Calculated properties

Compound; Space group; Theory; Mean plasma frequency [eV]
CuZr3Te6; P2_1/m; r2SCAN, from the Fermi surface; 1.53
CoPdTe4; C2/m; r2SCAN+rVV10, from the Fermi surface; 4.14
LuRuIr2B4; P2_1/m; PBEsol, from the Fermi surface; 2.04
Nb4AsPTe4; P-3m1; r2SCAN+rVV10, from the Fermi surface; 3.15
NaTcO3; Pm-3m; r2SCAN, from the Fermi surface; 4.34
Cs2Nb3Sn5Br; P-3m1; r2SCAN, from the Fermi surface; 3.00
Sc4CI5; C2/m; r2SCAN+rVV10, from the Fermi surface; 1.55
TaW2MoB4; Pmm2; r2SCAN, from the Fermi surface; 6.04
TaNi4; I4/m; r2SCAN, from the Fermi surface; 2.96
YNb6Sn6; P6/mmm; r2SCAN, from the Fermi surface; 2.17
Ti2Nb7S; Amm2; r2SCAN, from the Fermi surface; 4.83
ThRh3Ga2; P6/mmm; r2SCAN+rVV10, from the Fermi surface; 4.73
Ti2Pd3Pt3; P6_3/mmc; r2SCAN, from the Fermi surface; 1.55
Ti3Te4; P6_3/m; r2SCAN+rVV10, from the Fermi surface; 1.38
Sc2MgGa2; P4/mbm; r2SCAN, from the Fermi surface; 3.43
La3Si3F2; Cmcm; PBEsol, from the Fermi surface; 2.27